Simulation summary

crystal & functional & remark & relative electronic energy of the doublet TS (separated reactants = 0) [kJ mol⁻¹] \\
\hline
the gas-phase abstraction YCl3 + SiH3 → YCl2 + SiH3Cl & PBE0-D3(BJ) on a saddle from the learned potential OrbMol-v2 & not checked against measurements; DFT didn't confirm this saddle & -9.5 \\